Calculated properties

Compound & Symmetry & System & Functional & Remark & Result \\
\hline
MoSi2 & - & step along [1-11] on the (110) surface, C11b structure, unreconstructed, one layer high, from the vicinal (4 3 -1) surface with terraces 13.7 Å wide, second lowest-energy edge termination in PBEsol at midway chemical potentials, whose least coordinated atom is Si with 5 neighbours, with 1 more Si atom per period than the crystal and its terraces would have, for the Si atom with 7 neighbours within 3.13 Å & PBEsol & - & outward displacement from the bulk site (normal to the vicinal surface) -0.03 Å; mean change in its bond lengths from the bulk -0.3 % \\
ruthenium monoaluminide & Pm$\bar{3}$m & [011]-oriented step edge on the aluminum-terminated (100) face, unreconstructed, one layer high, from the vicinal (6 -1 1) surface with terraces 12.6 Å wide, third lowest-energy edge termination in PBEsol at midway chemical potentials, whose least coordinated atom is Al with 7 neighbours, with 1 fewer Al atom per period than the crystal and its terraces would have, mean over the Ru atoms with 13 neighbours within 3.09 Å & PBEsol & - & outward displacement from the bulk site (normal to the vicinal surface) 0.07 Å; mean change in its bond lengths from the bulk -0.5 %; centre of its occupied d states (relative to the Fermi level) -2.36 eV \\
TiN & Fm-3m & (311) surface, 15.3 Å slab, relaxed in the 1×1 cell, cut between atomic planes 0.64 Å apart, with N outermost on one side and Ti on the other, on the side cut with Ti outermost, for the N atom 1.71 Å below the outermost atom & r2SCAN & r2SCAN probably overstates the clean faces' magnetism & outward displacement from the bulk site 0.03 Å; lateral displacement from the bulk site 0.03 Å; Bader charge -1.89 e; shortest N-Ti distance 1.986 Å; atomic magnetic moment 0.00 μB \\
tungsten silicide & - & step running along the [1$\bar{1}$0] direction on the (110) facet, C11b structure, unreconstructed, one layer high, from the vicinal (1 1 -1) surface with terraces 7.8 Å wide, lowest-energy edge termination in PBEsol at midway chemical potentials, whose least coordinated atom is Si with 5 neighbours, with 1 more Si atom per period than the crystal and its terraces would have, for the W atom with 8 neighbours within 3.13 Å & PBEsol & - & outward displacement from the bulk site (normal to the vicinal surface) -0.14 Å; mean change in its bond lengths from the bulk -1.7 %; centre of its occupied d states (relative to the Fermi level) -2.57 eV \\
cobalt disilicide & - & close-packed A-step edge (square microfacet) on the (111) face, fluorite structure, unreconstructed, terrace ending in a whole Si-Co-Si layer, one layer high, from the vicinal (335) surface with terraces 11.9 Å wide, second lowest-energy edge termination in PBEsol at midway chemical potentials, whose least coordinated atom is Si with 5 neighbours, stoichiometric, for the Co atom with 5 neighbours within 2.76 Å & PBEsol & - & outward displacement from the bulk site (normal to the vicinal surface) -0.05 Å; mean change in its bond lengths from the bulk -1.5 %; centre of its occupied d states (relative to the Fermi level) -1.76 eV \\
scandium trialuminide & - & close-packed A-step edge (square microfacet) on the (111) face, L12 structure, unreconstructed, one layer high, from the vicinal (112) surface with terraces 6.7 Å wide, lowest-energy edge termination in PBEsol at midway chemical potentials, whose least coordinated atom is Sc with 7 neighbours, with 0.33 more Sc atoms per period than the crystal and its terraces would have, for the Al atom with 10 neighbours within 3.46 Å & PBEsol & - & outward displacement from the bulk site (normal to the vicinal surface) 0.10 Å; mean change in its bond lengths from the bulk 0.5 % \\
nickel disilicide & - & close-packed A-step edge (square microfacet) on the (111) face, CaF2 structure, unreconstructed (223) vicinal slab, stoichiometric single-height steps separated by 15.4 Å terraces ending in an intact Si-Ni-Si sandwich, energetically preferred edge in PBEsol midway between the Si-rich and Ni-rich limits, most undercoordinated atom Si with 5 neighbors, for the nickel atom having 5 neighbors in a 2.80 Å radius & PBEsol & - & outward displacement from the bulk site (normal to the vicinal surface) -0.19 Å; mean change in its bond lengths from the bulk -3.2 %; centre of its occupied d states (relative to the Fermi level) -2.53 eV \\
zirconium(IV) carbide(111) surface & Fm$\bar{3}$m & C atom 1.15 Å below the topmost atom on the Zr-terminated face of a relaxed 16.3 Å thick (1×1) slab, opposite face C-terminated, cleaved between planes 1.36 Å apart & r2SCAN & may depend on the slab's thickness; r2SCAN probably overstates the clean faces' magnetism & outward displacement from the bulk site 0.07 Å; lateral displacement from the bulk site 0.00 Å; Bader charge -2.13 e; shortest C-Zr distance 2.243 Å; atomic magnetic moment 0.04 μB \\
nickel monoaluminide & Pm$\bar{3}$m & step running along the [001] direction on the (110) facet, unreconstructed monolayer-high step on vicinal (210) with 6.1 Å wide terraces, second most favorable edge termination in PBEsol at the midpoint of the chemical potential range, 8-fold Ni as its least coordinated atom, Al-deficient by 0.5 atoms per step repeat compared with bulk plus terraces, at the 10-fold coordinated Al atom with a 2.98 Å bond cutoff & PBEsol & - & outward displacement from the bulk site (normal to the vicinal surface) 0.06 Å; mean change in its bond lengths from the bulk 0.4 % \\
Ir & Fm-3m & open step along [11-2] on the (111) surface, unreconstructed, one layer high, from the vicinal (132) surface with terraces 5.4 Å wide, for the Ir atom with 8 neighbours within 3.25 Å & PBEsol & - & outward displacement from the bulk site (normal to the vicinal surface) -0.11 Å; mean change in its bond lengths from the bulk -1.7 %; centre of its occupied d states (relative to the Fermi level) -3.11 eV \\
Cu & Fm-3m & kink in the A step (close-packed, with a square microfacet) on the (111) surface, unreconstructed, from the vicinal (9 7 13) surface with kinks 6.3 Å apart and terraces 8.5 Å wide, mean over the Cu atoms with 9 neighbours within 3.03 Å & PBEsol & - & outward displacement from the bulk site (normal to the vicinal surface) -0.02 Å; mean change in its bond lengths from the bulk -0.7 %; centre of its occupied d states (relative to the Fermi level) -2.59 eV \\
Mo & Im-3m & (111) surface, 15.5 Å slab, relaxed in the 1×1 cell, cut between atomic planes 0.91 Å apart, for the outermost Mo atom & r2SCAN & - & outward displacement from the bulk site -0.27 Å; lateral displacement from the bulk site 0.00 Å; Bader charge -0.10 e; shortest Mo-Mo distance 2.446 Å \\
carborundum(10$\bar{1}$0) surface & P6$_{3}$mc & 4H polytype, 16.0 Å slab, relaxed in the 1×1 cell, cut between atomic planes 0.89 Å apart, with Si and C outermost on both sides, for the C atom 0.63 Å below the outermost atom & r2SCAN & - & outward displacement from the bulk site 0.14 Å; lateral displacement from the bulk site 0.13 Å; Bader charge -2.68 e; shortest C-Si distance 1.856 Å \\
elemental ruthenium(10$\bar{1}$1) surface & P6$_{3}$/mmc & slab thickness 16.4 Å, 1×1 surface unit cell, geometry optimized, interplanar distance at the cut 1.71 Å, uppermost Ru atom & r2SCAN & - & outward displacement from the bulk site -0.10 Å; lateral displacement from the bulk site 0.01 Å; Bader charge -0.05 e; shortest Ru-Ru distance 2.521 Å \\
titanium disilicide(011) surface & Fddd & C54 structure, axes b < a < c, 16.7 Å slab, relaxed in the 1×1 cell, cut between atomic planes 2.08 Å apart, with Ti and Si outermost on both sides, for the Si atom 0.02 Å below the outermost atom & r2SCAN & r2SCAN probably overstates the clean faces' magnetism & outward displacement from the bulk site -0.08 Å; lateral displacement from the bulk site 0.59 Å; Bader charge -0.46 e; shortest Si-Si distance 2.491 Å \\
Ni$_{2}$Al$_{3}$ intermetallic & P$\bar{3}$m1 & (0001) slab, D513 structure, 19.4 Å slab, relaxed in the 1×1 cell, cut between atomic planes 1.44 Å apart, with Al outermost on both sides, for the Ni atom 2.39 Å below the outermost atom & r2SCAN & - & outward displacement from the bulk site -0.03 Å; lateral displacement from the bulk site 0.00 Å; Bader charge -2.61 e; shortest Ni-Al distance 2.39 Å \\
Rh & Fm-3m & step along [010] on the (100) surface, unreconstructed, one layer high, from the vicinal (301) surface with terraces 5.7 Å wide, for the Rh atom with 6 neighbours within 3.20 Å & PBEsol & - & outward displacement from the bulk site (normal to the vicinal surface) -0.16 Å; mean change in its bond lengths from the bulk -2.7 %; centre of its occupied d states (relative to the Fermi level) -2.18 eV \\
aluminium & Fm$\bar{3}$m & step running along the [011] direction on the (100) facet, stepped (7 $\bar{1}$ 1) face without reconstruction, monolayer steps, 9.9 Å terrace width, 10-coordinate Al atom counting bonds up to 3.41 Å & PBEsol & - & outward displacement from the bulk site (normal to the vicinal surface) 0.11 Å; mean change in its bond lengths from the bulk 0.7 % \\
MgO & Fm-3m & (210) surface, 15.9 Å slab, relaxed in the 1×1 cell, cut between atomic planes 0.94 Å apart, with Mg and O outermost on both sides, for the Mg atom 0.09 Å below the outermost atom & r2SCAN & - & outward displacement from the bulk site -0.07 Å; lateral displacement from the bulk site 0.20 Å; Bader charge 1.67 e; shortest Mg-O distance 1.935 Å \\
titanium(IV) carbide(111) surface & Fm$\bar{3}$m & Ti atom 2.43 Å below the top atom on the Ti termination, 17.5 Å thick (1×1) slab with opposite C and Ti terminations, cut between layers 1.25 Å apart and relaxed & r2SCAN & r2SCAN probably overstates the clean faces' magnetism & outward displacement from the bulk site -0.06 Å; lateral displacement from the bulk site 0.00 Å; Bader charge 1.75 e; shortest Ti-C distance 2.126 Å; atomic magnetic moment 0.12 μB \\
tantalum(IV) carbide(111) surface & Fm$\bar{3}$m & 15.5 Å slab cleaved between layers 1.29 Å apart to expose C and Ta on opposite faces, positions optimized in the 1×1 cell, carbon lying 1.12 Å below the highest atom of the tantalum face & r2SCAN & - & outward displacement from the bulk site 0.07 Å; lateral displacement from the bulk site 0.00 Å; Bader charge -1.99 e; shortest C-Ta distance 2.14 Å \\
W & Im-3m & step along [1-11] on the (110) surface, unreconstructed, one layer high, from the vicinal (6 5 -1) surface with terraces 14.2 Å wide, mean over the W atoms with 10 neighbours within 3.28 Å & PBEsol & - & outward displacement from the bulk site (normal to the vicinal surface) -0.08 Å; mean change in its bond lengths from the bulk -1.2 %; centre of its occupied d states (relative to the Fermi level) -2.44 eV \\
elemental bismuth(0001) surface & R$\bar{3}$m & A7 structure, 16.6 Å slab, relaxed in the 1×1 cell, cut between atomic planes 2.53 Å apart, for the Bi atom 1.61 Å below the outermost atom & r2SCAN & - & outward displacement from the bulk site 0.03 Å; lateral displacement from the bulk site 0.00 Å; Bader charge 0.01 e; shortest Bi-Bi distance 3.071 Å \\